Computed values

r²SCAN+rVV10 gives tricarbonyl(trimethylenemethane)ruthenium adsorbed on a full inhibitor layer of ethanol (bound by EtOH + OH* → C2H5O* + H2O; 4.5 per nm²) on hydroxylated monoclinic ZrO2(-111), with 4.5 bridging OH per nm² (1.33 nm² cell) a nearest-neighbour distance from the molecule's O to surface Zr of 2.60 Å and a vertical position of the precursor's Ru atom relative to the topmost non-hydrogen atom of the unperturbed layer, positive above of 1.4 Å.